## bare Si(100) in the p(2×2) buckled-dimer reconstruction, N atom (bonded to H and 2 C, and to Si of the surface) of intact adsorbed HNMe2, surface coverage 0.85 nm⁻²
PBEsol ΔSCF on r2SCAN+rVV10 geometries results
remark: not checked against measurements
core-level N 1s binding-energy shift (relative to N bonded to H and 2 C in gaseous HNMe2): 1.35 eV

## ionizing electron–C3F3 collision producing CF2 + C2F⁺ + 2e in the gas phase, parent molecule: trifluoropropargyl radical
PBE0-D3(BJ)//ωB97X-D3(BJ) results
remark: not checked against measurements
thermochemical threshold at 0 K: 15.51 eV

## NiAl (Pm-3m), free-standing 1.07 nm thick (111) film, 13 atomic layers, both faces Al-terminated, with 7.1 H atoms/nm² adsorbed in an ordered layer on the top face, 300 K, current along [1-21]
r²SCAN results
remark: not checked against measurements
ballistic electrical conductance per unit transverse length: 10.2 G₀/nm
area-normalized ballistic conductance: 0.734 ×10¹⁵ S/m²
ballistic conductance per unit area relative to bulk: 0.702
ratio of electrical conductivity to that of the bulk for a common constant relaxation time: 0.516
fraction of the adsorbate-free film's ballistic conductance along the same lattice direction: 1.08

## amorphous gallium-zinc oxide (2:1 Ga:Zn), Ga atom (neighbours O at 1.88, 1.93 and 1.97 Å; H at 1.84 Å; nearest metal Ga at 2.93 Å; 1.84 Å from the defect) with the most spin in its sphere at an O vacancy holding one H (charge 0; as H on metal; the missing O was bonded to 2 Ga and 2 Zn; nearest metals Ga at 1.9 Å, Zn at 2.1 Å, Ga at 2.1 Å, Zn at 3.2 Å and Ga at 3.2 Å)
LAK on r2SCAN geometries results
remark: a learned potential made the glass; this form is never the stable one in HSE06
s-channel spin population in the atom's projector augmented-wave sphere: 0.121 electrons
p-orbital spin population in the atom's PAW sphere: 0.102 electrons
d-orbital spin population in the atom's PAW sphere: 0.003 electrons